DFT-PBEsol run on trigonal CdS (P3121) (remark: doubtful: the cell may not be fully relaxed) finished: density = 5.460 g/cm³, ⟨dNN⟩ = 2.544 angstrom, unit cell dimension a = 4.017 angstrom, ⟨dNN⟩ (S site, 4-fold coordination) = 2.551 angstrom; vs observed: CdS (P63mc): density = 4.87 g/cm³
DFT-r2SCAN run on hexagonal KAcTe2 (P63/mmc) finished: density = 5.141 g/cm³, ⟨dNN⟩ = 3.418 angstrom, unit cell dimension a = 4.830 angstrom, lattice constant c = 16.67 angstrom, ⟨dNN⟩ (K site, 6-fold coordination) = 3.622 angstrom
DFT-r2SCAN run on Hf2Nb3N4 (P-3m1) finished: density = 10.52 g/cm³, ⟨dNN⟩ = 2.216 angstrom, unit cell dimension a = 3.133 angstrom, lattice constant c = 12.84 angstrom, mean first-shell distance at the Nb site = 2.239 angstrom
DFT-r2SCAN run on rhombohedral Ga7NP3As3 (R3m) finished: density = 4.862 g/cm³, ⟨dNN⟩ = 2.299 angstrom, unit cell dimension a = 3.842 angstrom, lattice constant c = 65.71 angstrom, mean first-shell distance at the Ga site = 2.352 angstrom
DFT-r2SCAN run on tetragonal Mg2HfZrAu4 (P4/mmm) finished: density = 12.37 g/cm³, ⟨dNN⟩ = 2.880 angstrom, unit cell dimension a = 4.715 angstrom, lattice constant c = 6.678 angstrom, ⟨dNN⟩ (Au site, 8-fold coordination) = 2.889 angstrom
DFT-r2SCAN run on Ga2Al2N3As (Cm) finished: density = 4.769 g/cm³, ⟨dNN⟩ = 1.983 angstrom, unit cell dimension a = 12.36 angstrom, b = 3.350 angstrom, lattice constant c = 5.819 angstrom, angle β between the conventional lattice vectors a and c = 116.2 deg
DFT-r2SCAN run on cubic CaF2 (Fm-3m), uniaxial strain ε = -2% along [110] finished: density = 3.247 g/cm³, ⟨dNN⟩ = 2.334 angstrom, min. Ca–1NN distance = 2.334 angstrom, distance from Ca to its farthest first-shell neighbor = 2.366 angstrom, mean transverse strain ε_trans = 0.640 %; vs observed: unstrained CaF2 (CaF2 type, Fm-3m): density = 3.18 g/cm³
DFT-r2SCAN run on orthorhombic TiAg (Pmma) finished: density = 7.539 g/cm³, ⟨dNN⟩ = 2.863 angstrom, unit cell dimension a = 4.661 angstrom, b = 2.902 angstrom, lattice constant c = 5.072 angstrom, ⟨dNN⟩ (Ag site, 12-fold coordination) = 2.894 angstrom
DFT-r2SCAN run on delta-YH2 (Fm-3m) finished: density = 4.292 g/cm³, ⟨dNN⟩ = 2.252 angstrom, unit cell dimension a = 5.201 angstrom, average distance from Y to its 8 nearest neighbors = 2.252 angstrom; vs observed: density = 4.41 g/cm³, a = 5.205 Å (CaF2 type)
DFT-PBEsol run on cubic BaF2 (Fm-3m), -3% biaxial strain in the (001) plane finished: density = 5.218 g/cm³, ⟨dNN⟩ = 2.629 angstrom, min. F–1NN distance = 2.629 angstrom, distance from F to its farthest first-shell neighbor = 2.629 angstrom, strain component in the direction normal to (001) = 2.932 %; vs observed: unstrained BaF2 (fluorite, Fm-3m): density = 4.89 g/cm³ (single crystal)
DFT-r2SCAN run on monoclinic Cd4Hg2S3TeSe2 (Cm) finished: density = 6.038 g/cm³, ⟨dNN⟩ = 2.588 angstrom, unit cell dimension a = 22.34 angstrom, b = 4.314 angstrom, lattice constant c = 7.036 angstrom, angle β between the conventional lattice vectors a and c = 90.09 deg
DFT-r2SCAN run on trigonal Rb2NaTa3O9 (P-3m1) finished: density = 7.595 g/cm³, ⟨dNN⟩ = 2.165 angstrom, unit cell dimension a = 5.666 angstrom, lattice constant c = 6.926 angstrom, ⟨dNN⟩ (Rb site, 12-fold coordination) = 2.839 angstrom
r2SCAN+rVV10 run on rhombohedral VS2 (R-3m) finished: density = 3.530 g/cm³, ⟨dNN⟩ = 2.356 angstrom, unit cell dimension a = 3.243 angstrom, lattice constant c = 17.83 angstrom, ⟨dNN⟩ (V site, 6-fold coordination) = 2.356 angstrom
DFT-r2SCAN run on tetragonal Cs2NaTaTe4 (I-42m) finished: density = 4.793 g/cm³, ⟨dNN⟩ = 2.994 angstrom, unit cell dimension a = 9.303 angstrom, lattice constant c = 7.848 angstrom, average Te nearest-neighbor distance = 2.625 angstrom
DFT-r2SCAN run on FeSc3N (Pm-3m) finished: density = 4.033 g/cm³, ⟨dNN⟩ = 2.374 angstrom, unit cell dimension a = 4.385 angstrom, ⟨dNN⟩ (Fe site, 12-fold coordination) = 3.100 angstrom
DFT-r2SCAN run on monoclinic K2ZnCdSTe2 (Cm) finished: density = 4.067 g/cm³, ⟨dNN⟩ = 2.696 angstrom, unit cell dimension a = 14.30 angstrom, b = 4.438 angstrom, lattice constant c = 8.237 angstrom, angle β between the conventional lattice vectors a and c = 122.0 deg
DFT-r2SCAN run on monoclinic ordered InSb0.6As0.4 (C2) finished: density = 5.583 g/cm³, ⟨dNN⟩ = 2.709 angstrom, unit cell dimension a = 14.23 angstrom, b = 6.382 angstrom, lattice constant c = 10.07 angstrom, angle β between the conventional lattice vectors a and c = 134.9 deg
DFT-r2SCAN run on MgLa2TiO6 (R-3) finished: density = 6.098 g/cm³, ⟨dNN⟩ = 2.055 angstrom, unit cell dimension a = 5.591 angstrom, lattice constant c = 13.46 angstrom, ⟨dNN⟩ (Ti site, 6-fold coordination) = 1.955 angstrom
DFT-r2SCAN run on tetragonal ordered In0.4Ga0.6N (I-4m2) finished: density = 6.527 g/cm³, ⟨dNN⟩ = 2.018 angstrom, unit cell dimension a = 3.308 angstrom, lattice constant c = 23.66 angstrom, ⟨dNN⟩ (N site, 4-fold coordination) = 2.037 angstrom
r2SCAN+D3(BJ) run on orthorhombic P3Cl (Cmc21) finished: density = 2.660 g/cm³, ⟨dNN⟩ = 2.117 angstrom, b = 13.06 angstrom, mean first-shell distance at the P site = 2.147 angstrom
DFT-r2SCAN run on orthorhombic Mg2Ir2Al (Immm) finished: density = 9.095 g/cm³, ⟨dNN⟩ = 2.577 angstrom, unit cell dimension a = 3.856 angstrom, b = 5.586 angstrom, lattice constant c = 7.798 angstrom, ⟨dNN⟩ (Ir site, 10-fold coordination) = 2.723 angstrom
DFT-PBEsol run on rhombohedral LuAlO3 (R-3c) finished: density = 8.405 g/cm³, ⟨dNN⟩ = 1.944 angstrom, unit cell dimension a = 5.231 angstrom, lattice constant c = 12.50 angstrom, ⟨dNN⟩ (Lu site, 3-fold coordination) = 2.178 angstrom; vs observed: LuAlO3 (perovskite, Pnma): density = 8.3 g/cm³ (single crystal, Ce-activated)
DFT-r2SCAN run on HfLi2 (P6/mmm) finished: density = 5.650 g/cm³, ⟨dNN⟩ = 2.791 angstrom, unit cell dimension a = 4.836 angstrom, lattice constant c = 2.791 angstrom, ⟨dNN⟩ (Li site, 3-fold coordination) = 2.791 angstrom
DFT-PBEsol run on triclinic SrAuF5 (P-1) finished: density = 5.170 g/cm³, ⟨dNN⟩ = 2.034 angstrom, unit cell dimension a = 4.592 angstrom, b = 4.641 angstrom, lattice constant c = 6.317 angstrom, ⟨dNN⟩ (Sr site, 6-fold coordination) = 2.481 angstrom